Calculated properties

| compound | space group | system | functional | remark | result |
|---|---|---|---|---|---|
| Ba2RhVO6 | Fm-3m | at the lattice parameters of Ba2RhNbO6 | WC | doubtful: the gap is so narrow that the bands may be crossed or inverted | computed lowest direct bandgap 0.082 eV |
| YLuO3 | Pnma | under biaxial strain of +1.5% in the (001) plane | r2SCAN meta-GGA | - | mean electronic dielectric constant ε_∞ 4.125; polarization-averaged long-wavelength refractive index 2.031 |
| Hf2N2Se | Immm | - | TASK | - | hole conductivity effective mass (directional harmonic mean) 0.540 m0 |
| Cs2SrPb2Se2S2 | C2/m | - | DFT-LDA | - | cell volume per atom 31.8 Å³/atom |